m-Hf0.5Zr0.5O2 (-111) slab in vacuum (P21/c, 5 cation layers), interleaved Hf and Zr planes, top and bottom surfaces each with 4 HF adsorbed per 44 Å² cell by r2SCAN+rVV10 (remark: not checked against measurements; sensitive to the arrangement of H) -> relative change in interlayer spacing from the bulk value for cation layers 1 and 2 (layer 1 at the face with the higher vacuum level) 1.0 %, relative change in interlayer spacing from the bulk value for cation layers 2 and 3 (layer 1 at the face with the higher vacuum level) 0.6 %, relative change in interlayer spacing from the bulk value for cation layers 3 and 4 (layer 1 at the face with the higher vacuum level) 0.6 %, relative change in interlayer spacing from the bulk value for cation layers 4 and 5 (layer 1 at the face with the higher vacuum level) 0.9 %
a free-standing (111) film of 5 cation layers cut from non-polar orthorhombic (Pbcn) ZrO2, indexed on a 5.0 × 5.6 × 5.2 Å cell, with 1 HF taken up on each face per 48 Å² cell by r2SCAN+rVV10 (remark: not checked against measurements; the Pbcn crystal isn't quite a minimum; it may have no barrier to the lower form; sensitive to the arrangement of H; only metastable) -> relative change in interlayer spacing from the bulk value for cation layers 1 and 2 (layer 1 at the face with the higher vacuum level) -6.1 %, relative change in interlayer spacing from the bulk value for cation layers 2 and 3 (layer 1 at the face with the higher vacuum level) -4.4 %, relative change in interlayer spacing from the bulk value for cation layers 3 and 4 (layer 1 at the face with the higher vacuum level) -2.4 %, relative change in interlayer spacing from the bulk value for cation layers 4 and 5 (layer 1 at the face with the higher vacuum level) 1.4 %